[HSE06] AgGa₃AsPSe₂ in Pmm2, No. 25, (1,1) superlattice: average distance d_avg from P to the 4 nearest atoms = 2.383 Å
[r²SCAN] LuScSe₄ in P4mm, No. 99, (3,3) superlattice: density of states within about 0.4 eV of the Fermi energy = 0.151 states/eV per atom
[r2SCAN+D3(BJ)] SiGeSe2S2 in P1, 1 + 1 superlattice: electron effective mass m* = 0.88 mₑ
[HSE06] HfZrNb₂ in Cmm2, No. 35: volume per atom = 20.3 A^3/atom